DFT results

Crystal	Space group	Case	Functional	Remark	Result
B-doped wurtzite Al0.67Sc0.33N with B on 4.17% of cation sites	-	stress-free, one Al30Sc16B2N48 SQS, homogeneous ferroelectric reversal along the path through the layered-hexagonal nonpolar reference	DFT (PBEsol)	-	P_s = ΔP/2 along the c axis 106.0 μC/cm²
pristine (0001) facet of α-phase Al2O3	-	surface Al atom (bonded to 6 O; 0.7 Å below the adsorbate-free surface's top heavy atom) beside reacted HCOOH (split into CHO2 (on Al) and H (on O)), adsorbed at an areal density of 0.73/nm²	r²SCAN+rVV10	other products may be lower	shortest Al–O bond 1.72 Å; maximum Al–O bond length 2.22 Å
Co	Fm-3m	hydrogen at an interstitial site (H_{i}), FM state, most stable position, H 6-fold coordinated to Co	RPBE	rough, from a coarse k-mesh	V_rel 1.5 Å³
STHs (O-O peroxide defect, q = +2) in a-In-Ga-O (In/Ga = 3/1)	-	on atoms within a few angstroms of one oxygen site at the valence band top, originally bonded to gallium at 1.90 Å and indium at 2.13 and 2.18 Å	HISS	a learned potential made the glass; not checked against measurements, and a related check on crystals missed; a single hole may be bound too weakly; one site in one model; includes a lasting rearrangement of the glass	(2+/+) double donor level below the conduction band 1.16 eV; (2+/+) double donor level above the valence band 2.07 eV